Computed values

Within GGA-PBEsol, Ti2Bi5O12 [No. 12] is found to have a bulk modulus of 140 GPa. Within GGA-PBEsol, Al2GeO [No. 122] is found to have a volume of 15.7 A^3/atom. Mg6ZnO7 [R-3m] was studied in GGA-PBEsol, where its single-crystal elastic constant C13 equals 74.94 GPa, its single-crystal elastic constant C33 equals 344.2 GPa, its single-crystal elastic constant C44 equals 99.62 GPa, its Poisson's ratio ν_H in the Hill approximation equals 0.220, its polycrystalline longitudinal sound velocity equals 8.789 km s⁻¹ and its transverse acoustic velocity v_T in polycrystalline form equals 5.266 km s⁻¹. Within GGA-PBEsol, Mg2ZnO3 [No. 187] (-1% biaxial strain in the (0001) plane) is found to have a lowest zone-centre optic mode frequency (negative when imaginary) of 104.4 cm⁻¹, an average κ_L at room temperature of 23.38 W m⁻¹ K⁻¹, a κ_L perpendicular to c at room temperature of 21.50 W m⁻¹ K⁻¹, a κ_L along the c axis at room temperature of 27.15 W m⁻¹ K⁻¹ and an orientation-averaged phonon thermal conductivity at room temperature for isotopically pure material of 24.25 W m⁻¹ K⁻¹.